DFT results

When the aqueous SiH₂(OH)-Ge(GeH₃)₃ + HF₂⁻ reaction (Si–Ge cleavage, SiGe cluster model) (3 further explicit waters, etchant at 1 mol/L, associative path) is calculated with ωB97M-V/C-PCM//B3LYP-D4 (remark: this method missed its lab check), the ΔG(separated reactants → reactant complex) at 25 °C is 28.4 kJ mol⁻¹, the relative Gibbs free energy of TS1 (Si-F bond forming and 2 H transfers, 25 °C, separated reactants set to zero) is 59.5 kJ mol⁻¹, the ΔG of the first intermediate (adduct) vs. separated reactants at 25 °C is 25.6 kJ mol⁻¹, the relative free energy of the bond-cleaved second intermediate bearing a new group on its center (25 °C, sum of isolated reactants set to zero) is -1.9 kJ mol⁻¹, the ΔG‡ for H transfer via TS3 measured from the separated reactants at 25 °C is 6.8 kJ mol⁻¹ and the relative free energy of the product complex (PC) at 25 °C, with the sum of the isolated reactants set to zero is -71.4 kJ mol⁻¹.

We ran ωB97M-V/SMD//B3LYP-D4 on the aqueous cleavage of the Si-C bond of SiF-CH2 at a corner of the cage Si4(CH2)6, whose other corners bear H (a cluster model of SiC) by OH⁻ (3 further explicit waters, etchant at 1 mol/L, associative path) (remark: this method missed its lab check) and found that its ΔG(separated reactants → reactant complex) at 25 °C is 34.9 kJ mol⁻¹, its ΔG_TS1 relative to the sum of the isolated reactants (Si–O bond making, T = 25 °C) is 81.9 kJ mol⁻¹, its Gibbs free energy of the intermediate (adduct) relative to the separated reactants at 25 °C is 53.6 kJ mol⁻¹, its Gibbs free energy of TS2 (Si–C bond cleavage with H transfer) relative to the separated reactants at 25 °C is 118.1 kJ mol⁻¹ and its relative free energy of the product complex (PC) at 25 °C, with the sum of the isolated reactants set to zero is -77.8 kJ mol⁻¹.

We ran ωB97M-V/C-PCM//B3LYP-D4 on Si-Si bond cleavage in Si(SiH₃)(OH)₂-SiH₃ (a cluster model of silicon) by HF₂⁻ in aqueous solution (3 further explicit waters, etchant at 1 mol/L, associative path) (remark: this method missed its lab check) and found that its ΔG(separated reactants → reactant complex) at 25 °C is 9.6 kJ mol⁻¹, its relative Gibbs free energy of TS1 (Si-F bond forming and 2 H transfers, 25 °C, separated reactants set to zero) is 44.7 kJ mol⁻¹, its ΔG of the first intermediate (adduct) vs. separated reactants at 25 °C is 32.1 kJ mol⁻¹, its ΔG(TS2, Si–Si cleavage) vs. separated reactants at 25 °C is 44.7 kJ mol⁻¹, its relative free energy of the bond-cleaved second intermediate bearing a new group on its center (25 °C, sum of isolated reactants set to zero) is 33.9 kJ mol⁻¹ and its relative free energy of the product complex (PC) at 25 °C, with the sum of the isolated reactants set to zero is -112.6 kJ mol⁻¹.

When the aqueous cleavage of the Si-O bond of SiF3-OB(OH)3⁻ (a cluster model of borosilicate glass) by water (helped by H3PO4) (3 further explicit waters, etchant at 1 mol/L, associative path) is calculated with r2SCAN-D4/SMD//B3LYP-D4 (remark: this method missed its lab check), the ΔG(separated reactants → reactant complex) at 25 °C is -11.2 kJ mol⁻¹, the ΔG_TS1 relative to the sum of the isolated reactants (Si–O bond making, T = 25 °C) is 12.1 kJ mol⁻¹, the ΔG of the first intermediate (adduct) vs. separated reactants at 25 °C is -1.1 kJ mol⁻¹, the relative Gibbs energy of TS2 (hydrogen transfer, 25 °C, separated reactants as zero) is 6.3 kJ mol⁻¹, the G(INT2, adduct) − G(separated reactants) at 25 °C is -10.5 kJ mol⁻¹ and the ΔG‡ for H transfer via TS3 measured from the separated reactants at 25 °C is -5.8 kJ mol⁻¹.